Computed values

r2SCAN+rVV10 gives monoclinic MoTe5O18 (Pc, #7) a heat of formation of -1.2 eV atom⁻¹. r2SCAN+rVV10 gives cubic PdSr4Se3 (Pm-3m, #221) a heat of formation of -1.9 eV atom⁻¹. DFT (r2SCAN) predicts that Sr2CuInO4 (P21/c) has a heat of formation of -2.1 eV atom⁻¹. r2SCAN+rVV10 predicts that tetragonal Pd4Li2GeSi (P4/mmm, #123) has a heat of formation of -0.6 eV atom⁻¹. hybrid DFT (HSE06) predicts that CaTiO3 (R3c) has a heat of formation of -3.3 eV atom⁻¹. Experiment gives CaTiO3 (Pnma) a formation enthalpy of -1658.5 kJ/mol, or -3.4379 eV/atom (298 K). DFT (r2SCAN) gives La7Nb16N32 (Pm) a heat of formation of -1.3 eV atom⁻¹. r2SCAN+rVV10 predicts that orthorhombic NdAsS (Pnma, #62) has a heat of formation of -1.8 eV atom⁻¹. DFT (r2SCAN) predicts that trigonal CoGe2As4 (P-3m1, #164) has a heat of formation of 0.0 eV atom⁻¹. DFT (r2SCAN) predicts that rhombohedral Ag6Ca3As4S12 (R3, #146) has a heat of formation of -0.7 eV atom⁻¹. r2SCAN+rVV10 predicts that rhombohedral Cr7Al8Se20 (R3m, #160) has a heat of formation of -0.9 eV atom⁻¹. DFT (r2SCAN) gives orthorhombic AgNb6Te (Cmcm, #63) a heat of formation of -0.1 eV atom⁻¹. r2SCAN+rVV10 predicts that Sr2Mg12Mn4Rh9Pd8 (P-3m1) has a heat of formation of -0.5 eV atom⁻¹.